Calculated properties

We ran r2SCAN on the Au_Si-C_Si associate in diamond cubic Si (net magnetization 1 μB (q = 0), 2 μB (q = -1)) (remark: the spin is unsure; such values missed their lab check) and found that its emission width at 0 K (electron capture at charge 0) is 0.10 eV and its emission width at 0 K (hole capture at charge -1) is 0.04 eV.

When an extra Cl atom in amorphous Ta4N5 (in one cell, at the highest saddle of the easiest endless path, with nearby atoms Ta 2.47, N 2.53, N 2.55, Ta 2.55, N 2.58, Ta 2.60, Ta 2.78, N 2.81, Ta 2.81, Ta 2.96 Å away, without zero-point energy) is calculated with PBEsol on rescaled r2SCAN geometries (remark: not checked against measurements; a most stable site has a host atom moved to another place, and a lower one may have been missed; an unconverged hop may be higher; for H in metallic glasses such barriers are mostly above the measured ones; a learned potential made the glass), the activation energy of diffusion is 3.23 eV.

We ran CCSD(T)//ωB97X-D3(BJ) on the gas-phase ion-pair formation e⁻ + iPrOH → CH3CH(CH2)OH⁺ (rearranged) + H⁻ + e⁻ (parent molecule: isopropanol) (remark: not checked against measurements) and found that its thermochemical threshold energy at 0 K is 9.44 eV.

When gaseous Ir(PF3)4 (name: tetrakis(trifluorophosphine)iridium) is calculated with ωB97M-V without VV10//ωB97X-D3(BJ), the dipole moment is 0.02 D.